Computed values

Formula	Space group	Theory	Result
Sc4Ru2Sn5	P2/m	r2SCAN	unscreened free-carrier plasma energy ħω_p 4.16 eV; minimum unscreened plasma energy over polarizations 2.61 eV; position of the lowest plasmon resonance 14.48 eV; −Re(ε)/Im(ε) at a wavelength of 633 nm 0.05; total solar absorptance of an opaque surface 38 %; VLT (10 nm film) 21 %
MgPtZn3	Cmcm	r2SCAN	unscreened free-carrier plasma energy ħω_p 6.09 eV; minimum unscreened plasma energy over polarizations 5.72 eV; position of the lowest plasmon resonance 11.96 eV; −Re(ε)/Im(ε) at a wavelength of 633 nm 0.87; total solar absorptance of an opaque surface 27 %; VLT (10 nm film) 25 %
Sc4BBr2Cl3	C2/m	r2SCAN	unscreened free-carrier plasma energy ħω_p 2.06 eV; minimum unscreened plasma energy over polarizations 0.62 eV; position of the lowest plasmon resonance 1.25 eV; width of the transparent region above the plasmon frequency 0.00 eV; total solar absorptance of an opaque surface 72 %; VLT (10 nm film) 58 %
Fe2AuAl3	P4/mmm	r2SCAN	unscreened free-carrier plasma energy ħω_p 3.53 eV; minimum unscreened plasma energy over polarizations 2.08 eV; position of the lowest plasmon resonance 18.88 eV; −Re(ε)/Im(ε) at a wavelength of 633 nm 0.18; total solar absorptance of an opaque surface 44 %; VLT (10 nm film) 30 %